{"compound": "Nb4SnB2P", "space_group": "P-6m2", "system": "119Sn Mössbauer spectrum", "method": "r2SCAN", "Sn isomer shift relative to CaSnO3 or SnO2 [mm/s]": 1.95, "quadrupole splitting ΔEQ of Sn [mm/s]": 2.30, "electric field gradient Vzz at Sn [×10²¹ V/m²]": -27.8, "EFG asymmetry (Sn)": 0.00}
{"compound": "CuNiCrO4", "space_group": "Imma", "method": "r2SCAN+U", "C44 [GPa]": 73.5, "C55 [GPa]": 76.1, "C66 [GPa]": 40.1}
{"compound": "EuMg(CO3)2", "space_group": "R-3", "method": "r2SCAN", "in-plane (ab) electron effective mass [mₑ]": 1.1, "electron m* (∥ c) [mₑ]": 1.2}
{"compound": "CaBi3Se6", "space_group": "P21/m", "method": "r2SCAN+rVV10", "average Bader charge of Ca [e]": 1.51, "average Bader charge of Bi [e]": 1.14, "average Bader charge of Se [e]": -0.82}
{"compound": "FeSO3", "space_group": "Pnma", "method": "r2SCAN+U shifted to the HSE06 gap", "direct absorption onset at α = 1 μm⁻¹ [eV]": 4.22, "calculated onset–gap separation (E_onset − E_gap) [eV]": 0.26, "direct absorption onset at α = 10 μm⁻¹ [eV]": 5.30, "direct absorption coefficient at 589 nm [per μm]": 0.00, "η_max of an ideal 0.5 μm thick solar cell (direct transitions only) [%]": 0.0}
{"compound": "C15H17BrO3S", "space_group": "P-1", "method": "r2SCAN+rVV10 shifted to the HSE06 gap", "long-wavelength index of refraction": 1.75, "ε∞": 3.07, "real refractive index (589 nm)": 1.79, "long-wavelength Δn": 0.302, "Δn(589 nm)": 0.346, "V-number": 26}
{"compound": "Y2SnAs", "space_group": "Cmcm", "method": "r2SCAN+rVV10", "interband contribution to ε2 at 3 eV": 14, "interband contribution to ε2 at 5 eV": 8.7}
{"compound": "SrPF", "space_group": "Cmcm", "method": "r2SCAN", "shortest P–P bond length [Å]": 2.26, "nearest-neighbour Sr–F distance [Å]": 2.48}